Simulation summary

tetragonal Ba1 Mg1 O2 (space group P4/mmm, tetragonal) by PBEsol (remark: doubtful: the cell and its end members may not have kept one structure) => ΔE_mix vs. Fm-3m MgO and Fm-3m BaO 601.5 meV/atom
Nb2S (space group P4/nmm), +2% uniaxial strain along [110] by HSEsol => DOS within ~0.2 eV of E_F 0.483 states/eV per atom
tetragonal As3 Ge1 Hf2 (space group P-4m2, tetragonal) by LAK (remark: doubtful) => DOS within ~0.4 eV of E_F 0.349 states/eV per atom
hexagonal Fe1 Rh1 Ta1 (space group P6_3/mmc, hexagonal) by PET-OMat-S (machine-learned potential) => K_0 228 GPa
orthorhombic tridymite (SiO2) (space group C222_1, orthorhombic), under biaxial strain of -0.5% in the (001) plane by HSE06+BSE => binding energy of the lowest zero-momentum exciton 1.358 eV, refractive index n at 589 nm with electron-hole interaction 1.543; vs lab value: unstrained SiO2 (amorphous): refractive index 1.45 (infrared); unstrained SiO2 (α-quartz, P3121): exciton binding energy 0.6 eV (single crystal, approximate, absorption edge minus first exciton peak)
tetragonal Au1 Ni1 (space group P4/nmm, tetragonal), at p = 8 GPa by HSEsol (remark: doubtful: the cells may be in different spin or electronic states, so their differences needn't come from the stated change) => V/N 13.5 Å^3/atom
trigonal C1 Ti2 (space group P-3m1, trigonal) by mBEEF => DOS within ~0.4 eV of E_F 0.784 states/eV per atom
SnSiO4 (space group Pnc2) by PBEsol => E_form -2.13 eV atom⁻¹
WNiGa (space group P-62m) by HSE06 => calculated energy band gap 0.00 eV
Cu3Ir4Ge2 (space group P-3m1) by rVV10 => DOS within ~0.2 eV of E_F 0.577 states/eV per atom
wurtzite GaN by PBEsol => ε_s 10.4; vs lab value: static permittivity 9 (wurtzite)
cubic Mg1 Ni2 Zr1 (space group Fm-3m, cubic) by HSE06 => V/N 15.0 Å^3/atom
La2CoNi5Cu4 (space group Cmmm) by PBEsol => E_form -0.19 eV atom⁻¹
GaAlBi2 (space group I-42d) by r²SCAN => E_form -0.01 eV atom⁻¹
trigonal Be5 Hg1 S3 Se3 (space group P3m1, trigonal) by LDA => calculated E_g (direct) 1.317 eV
orthorhombic Al2 As2 P3 Sb3 (space group Imm2, orthorhombic) by MACE-MPA-0 (machine-learned potential) => E_form -0.02 eV atom⁻¹
monoclinic F6 Sr1 Zn2 (space group C2/m, monoclinic), under biaxial strain of -1.2% in the (001) plane by vdW-DF-cx => calculated E_g (direct) 5.110 eV
hexagonal Ag1 Y1 Zn4 (space group P6/mmm, hexagonal) by r²SCAN => bulk resistivity × MFP, c direction 11.28 10⁻¹⁶ Ω m²
monoclinic I2 O2 Pb2 Sr1 (space group C2/m, monoclinic), under biaxial strain of +1% in the (001) plane by DD-r²SCANH+SOC => calculated energy band gap 3.76 eV
rhombohedral Cl6 Sr1 Th1 (space group R-3, rhombohedral) by HSE06 => wavenumber of the lowest-lying optical phonon at the Brillouin zone centre (negative if imaginary) 53.28 1/cm
CdSnS2 (space group C2/m), on the lattice of PbSnS2 by HSE06 => calculated E_g (direct) 1.330 eV
hexagonal Cu5 Ta1 (space group P-62m, hexagonal) by WC => calculated energy band gap 0.00 eV
V3B2 (space group P4/mbm) by PBEsol => intrinsic resistivity at 300 K 9.1 μΩ-cm; vs lab value: resistivity 19 μΩ cm
MnAl (space group P4/mmm), at 10 GPa by PBEsol => magnetic moment per atom 0.89 μB/atom